BaPS3 (space group P2_1/c, no. 14), germanium atom occupying a phosphorus lattice site (Ge_P), 25% Ge | r2SCAN meta-GGA (remark: doubtful) | cell spin magnetic moment: 1 μ_B
Rb2TeSe4 (space group C2/m, no. 12), niobium atom occupying a tellurium lattice site (Nb_Te), 25% Nb | GGA-PBEsol | cell spin magnetic moment: 1 μ_B | largest on-site spin moment: 0.650 μ_B
zinc-blende SiGe (space group F-43m, no. 216), neutral interstitial fluorine atom (F_i), 32-atom cell | r2SCAN+rVV10 (remark: doubtful) | cell spin magnetic moment: 0.185 μ_B | largest on-site spin moment: 0.009 μ_B
Pt3SSe5, nitrogen atom occupying a sulfur lattice site (N_S) in a sheet, 1 in 4 | DFT-LDA | cell spin magnetic moment: 1 μ_B | largest on-site spin moment: 0.675 μ_B
InGa3S4 (space group P3m1, no. 156), neutral missing gallium atom (v_Ga) (site 2 of 3), 32-atom cell | PBE+D4 (remark: doubtful: the moment doesn't fit the electron count, so bands are partly filled on this k-mesh) | cell spin magnetic moment: 0.558 μ_B | largest on-site spin moment: 0.096 μ_B
Cs2PtF6 (space group Fm-3m, no. 225), oxygen atom occupying a fluorine lattice site (O_F), 16.7% O | WC | cell spin magnetic moment: 1 μ_B | largest on-site spin moment: 0.518 μ_B
hexagonal H2CdO2, neutral missing hydrogen atom (v_H), 30-atom cell | PBE+D3(BJ) | cell spin magnetic moment: 0.998 μ_B | largest on-site spin moment: 0.523 μ_B
Ga4SnSiO10 (space group Amm2, no. 38), nitrogen atom occupying an oxygen lattice site (N_O) (site 2 of 6), 10% N | GGA-PBEsol | cell spin magnetic moment: 1 μ_B | largest on-site spin moment: 0.570 μ_B
InAlO3 (space group R32), Cd substituting for Al, 25% Cd | r2SCAN meta-GGA | cell spin magnetic moment: 1 μ_B | largest on-site spin moment: 0.093 μ_B
Ge15Si (space group P3m1, no. 156), neutral missing germanium atom (v_Ge) (site 3 of 15), 48-atom cell | GGA-PBE (remark: doubtful: the moment doesn't fit the electron count, so bands are partly filled on this k-mesh) | cell spin magnetic moment: 0.667 μ_B | largest on-site spin moment: 0.060 μ_B
Al3PAsSb (space group P3m1, no. 156), neutral missing antimony atom (v_Sb), 24-atom cell | PBE0 (remark: doubtful) | cell spin magnetic moment: 0.500 μ_B | largest on-site spin moment: 0.043 μ_B
Ge2SSe, aluminum atom occupying a germanium lattice site (Al_Ge) (next to 2 S and 1 Se) in a sheet, 12.5% Al | HSE03 (remark: doubtful) | cell spin magnetic moment: 0.500 μ_B | largest on-site spin moment: 0.062 μ_B
K2TaNbO6 (space group P4mm, no. 99), neutral missing oxygen atom (v_O) (next to 2 Ta), 30-atom cell | GGA-PBE (remark: doubtful: the moment doesn't fit the electron count, so bands are partly filled on this k-mesh) | cell spin magnetic moment: 0.756 μ_B | largest on-site spin moment: 0.076 μ_B
NaYS2 (space group R-3m), Cd substituting for Na, 25% Cd | GGA-PBEsol (remark: doubtful) | cell spin magnetic moment: 0.186 μ_B | largest on-site spin moment: 0.034 μ_B
anatase HfO2 (space group I4_1/amd, no. 141), niobium atom occupying a hafnium lattice site (Nb_Hf), under -0.5% of biaxial strain in the (001) plane, 1 in 10 | GGA-PBEsol | cell spin magnetic moment: 0.999 μ_B | largest on-site spin moment: 0.645 μ_B
alpha-PtO2 (space group P-3m1), Cl substituting for O, 1 in 18 | DFT-LDA (remark: doubtful) | cell spin magnetic moment: 0.407 μ_B | largest on-site spin moment: 0.069 μ_B
RhF3 (space group R-3c), neutral F vacancy, 32-atom cell | GGA-PBEsol (remark: doubtful: the moment doesn't fit the electron count, so bands are partly filled on this k-mesh) | cell spin magnetic moment: 0.890 μ_B | largest on-site spin moment: 0.279 μ_B
Ga4Te2SeS (space group P3m1), Hg substituting for Ga (site 3 of 4), 6.25% Hg | optB88-vdW (remark: doubtful) | cell spin magnetic moment: 0.267 μ_B | largest on-site spin moment: 0.016 μ_B
Mg3ZnO4 (space group Pmm2), Li substituting for Zn, under +0.75% of biaxial strain in the (010) plane ({0001} on the underlying hexagonal axes), 1 in 4 | r2SCAN0 (remark: doubtful) | cell spin magnetic moment: 0.499 μ_B | largest on-site spin moment: 0.090 μ_B
YAl3N4 (space group Cm, no. 8), carbon atom occupying a nitrogen lattice site (C_N) (site 3 of 8), 12.5% C | DFT-LDA | cell spin magnetic moment: 1 μ_B | largest on-site spin moment: 0.650 μ_B
GaAlN2 (space group P3m1, no. 156), cadmium atom occupying an aluminum lattice site (Cd_Al) (site 1 of 2), 1 in 8 | HSEsol (remark: doubtful) | cell spin magnetic moment: 1 μ_B
MgHfTa2O8 (space group C2), neutral Ta vacancy (site 1 of 2), 24-atom cell | PW91 | cell spin magnetic moment: 5 μ_B | largest on-site spin moment: 1.111 μ_B
β-Sn3N4, neutral missing tin atom (v_Sn), 28-atom cell | PBE+D3(BJ) | cell spin magnetic moment: 4.001 μ_B | largest on-site spin moment: 0.664 μ_B
GeSc2Te4, lead atom occupying a scandium lattice site (Pb_Sc) in a sheet, 1 in 8 | GGA-PBE (remark: doubtful: the moment doesn't fit the electron count, so bands are partly filled on this k-mesh) | cell spin magnetic moment: 0.554 μ_B | largest on-site spin moment: 0.083 μ_B